Calculated properties

harmonic transition-state theory on rev-vdW-DF2 run on surface reaction Al(CH3)3* + RuF5* ⟶ Al(CH3)3F* + RuF4* on the Al/Ru-terminated RuAl(110) slab (remark: this method missed its lab check on barriers; a bond is so stretched that an adsorbate may be little more than its pieces; only an estimate, as no saddle converged) finished: log10 of the site-normalized backward rate constant in s⁻¹ at unit coverages, 300 °C = -3.5